rVV10 predicts that rhombohedral Br₆Ga₂Pb (#146) has a volume of 33.2 Å³/atom.

HSE06 predicts that rhombohedral Br₆K₂PTl (#148) has a theoretical smallest direct gap of 1.972 eV.

SevenNet-0 (machine-learned potential) gives tetragonal Pd₅PtSn₂ (#139) a bulk modulus of 152 GPa.

r2SCAN+D3(BJ) predicts that monoclinic Au₂F₈Mg (#12) (-3% biaxial strain in the (001) plane) has a longest distance from Au to its first shell of neighbours of 1.938 Å and a strain normal to the (001) plane of 1.751 %.

HSE06 predicts that orthorhombic Ca₃CuMnO₅ (#44) has a density of states within about 0.4 eV of the Fermi level of 0.052 states/eV per atom, a spin polarisation near the Fermi level of -96.05 %, a largest spin moment on one atom of 2.996 μB and an energy of mixing from Ca3Cu2O5 and Ca3Mn2O5 in the Immm structure of -58.08 meV/atom.

PBEsol on HSE06 bands + spin-orbit coupling predicts that tetragonal Ca₂LiOSb (#123) has an electron mobility at 300 K (mean over directions) of 272.2 cm²/(V s), an electron mobility at 300 K (in the basal plane) of 172.8 cm²/(V s), an electron mobility at 300 K (along c) of 471.1 cm²/(V s), a hole mobility at 300 K (mean over directions) of 269.4 cm²/(V s), a hole mobility at 300 K (in the basal plane) of 120.9 cm²/(V s) and a hole mobility at 300 K (along c) of 566.5 cm²/(V s).

PBEsol gives stannite Cu₂GeTe₄Zn (-1.5% uniaxial strain along [110]) a volume of 26.4 Å³/atom.

HSE06 predicts that ilmenite-type GeO₃Zn (#148) (-1.5% biaxial strain in the (11-20) plane) has a theoretical band gap of 4.54 eV.

LDA predicts that Mg2Pt (I4/mcm) (on the lattice of Mg2Ni) has a density of states within about 0.2 eV of the Fermi level of 0.243 states/eV per atom.

v2-sregTM predicts that Y2ScInN4 (Cmmm) has a hole mass (harmonic mean over directions) of 0.402 m_e.

LDA predicts that hexagonal O₂Pd (#186) (+1.5% biaxial strain in the (0001) plane, other dimensions held) has a theoretical smallest direct gap of 1.402 eV.

PBEsol predicts that BeAg2GeSe4 (I-42m) has an elastic constant C44 of 26.77 GPa, a highest zone-centre vibration of the computed cell of 494.0 cm⁻¹, a Poisson's ratio (Hill average) of 0.353, a longitudinal speed of sound in a polycrystal of 3.954 km/s, a transverse speed of sound in a polycrystal of 1.883 km/s and an elastic Debye temperature of 223.5 K.